DFT results

Task: estimate the PBEsol+DMFT result for BaYMn4P4 [P4/mmm].
Answer: largest lasting moment of a d shell in the paramagnet 1.920 μB and largest instantaneous moment of a d shell 2.593 μB

Task: estimate the PBEsol+DMFT result for Ru3Al5 [P4/mmm].
Answer: largest lasting moment of a d shell in the paramagnet 0.030 μB, largest instantaneous moment of a d shell 1.367 μB and mass enhancement of the quasiparticles 1.062

Task: estimate the PBEsol+DMFT result for NbMo2CrN2 [P4mm].
Answer: largest lasting moment of a d shell in the paramagnet 2.053 μB and largest instantaneous moment of a d shell 2.637 μB

Task: estimate the PBEsol+DMFT result for the neutral point defect Co_Nb in L21 NbCo2Al (32-atom cell).
Answer: largest lasting moment of a d shell in the paramagnet 1.720 μB and largest instantaneous moment of a d shell 1.923 μB

Q: What does PBEsol+DMFT give for the (11-20) surface of VS [P-6m2] (6.2 Å film)?
A: The largest lasting moment of a d shell in the paramagnet is 1.882 μB and the largest instantaneous moment of a d shell is 2.497 μB.

Q: What does PBEsol+DMFT give for the point defect Bi_Hf in HfVS4 [P-3m1] (1 in 6)?
A: The largest lasting moment of a d shell in the paramagnet is 1.060 μB and the largest instantaneous moment of a d shell is 1.975 μB.

Q: What does PBEsol+DMFT give for HfCrRuAl [F-43m]?
A: The largest lasting moment of a d shell in the paramagnet is 3.073 μB and the largest instantaneous moment of a d shell is 3.369 μB.

Q: What does PBEsol+DMFT give for the neutral point defect V_O (site 2 of 8) in CaLa3Ti4O12 [Pm] (40-atom cell)?
A: The largest lasting moment of a d shell in the paramagnet is 0.428 μB and the largest instantaneous moment of a d shell is 1.359 μB.

Q: What does PBEsol+DMFT give for Sc2RhZn [Fm-3m]?
A: The largest lasting moment of a d shell in the paramagnet is 0.045 μB, the largest instantaneous moment of a d shell is 1.177 μB and the mass enhancement of the quasiparticles is 1.021.

Task: estimate the PBEsol+DMFT result for the HfVO4 (001) surface [P2_1/c] (4.9 Å film).
Answer: largest lasting moment of a d shell in the paramagnet 0.963 μB and largest instantaneous moment of a d shell 1.582 μB

Q: What does PBEsol+DMFT give for the point defect Zr_Ca in Ca2MnPd3As4 [P-4m2] (1 in 8)?
A: The largest lasting moment of a d shell in the paramagnet is 3.683 μB and the largest instantaneous moment of a d shell is 3.807 μB.

Q: What does PBEsol+DMFT give for YCo4Al [P-6m2]?
A: The largest lasting moment of a d shell in the paramagnet is 0.639 μB and the largest instantaneous moment of a d shell is 1.574 μB.

Task: estimate the PBEsol+DMFT result for Ag substituting for Cu in LaCu2O4 [I41/a] (1 in 8) (remark: doubtful: the cells may differ in a second way, such as a distortion that only some of them made, so their differences needn't come from the stated change).
Answer: largest lasting moment of a d shell in the paramagnet 0.649 μB and largest instantaneous moment of a d shell 0.897 μB

Q: What does PBEsol+DMFT give for the PdCuSn (001) surface [I4/mmm] (13.5 Å film)?
A: The largest lasting moment of a d shell in the paramagnet is 0.010 μB, the largest instantaneous moment of a d shell is 0.649 μB and the mass enhancement of the quasiparticles is 1.003.

Task: estimate the PBEsol+DMFT result for the BaRhBiO6 (11-20) surface [P312] (5.4 Å film).
Answer: largest lasting moment of a d shell in the paramagnet 0.031 μB and largest instantaneous moment of a d shell 1.412 μB

Q: What does PBEsol+DMFT give for the point defect In_Mn in Cs2MnBr6 [Fm-3m] (1 in 4)?
A: The largest lasting moment of a d shell in the paramagnet is 3.430 μB and the largest instantaneous moment of a d shell is 3.634 μB.